{"compound": "amorphous InGaZnO4", "system": "O atom (neighbours Ga at 1.82 Å (which has 4 O), Zn at 1.93 Å (4 O), In at 2.11 Å (5 O)), defect-free, quenched sample 4", "method": "LAK ΔSCF on r²SCAN geometries", "remark": "not checked against measurements; a learned potential made the glass", "O 1s BE shift vs. mean O BE of the defect-free film [eV]": -0.07}